HSE06 run on interstitial carbon close to the interface of SiO₂ with the (11̄00) face of 4H-SiC, in amorphous SiO₂, 1.0 Å from interface 2, coordinated by 1 C and 3 Si in charge state +2 and by 1 C and 2 Si in charge state -2 (remark: one site in one model; this method missed its lab check) finished: isotropic C-13 hyperfine coupling of the atom with the most spin (charge state -1) = 65.5 MHz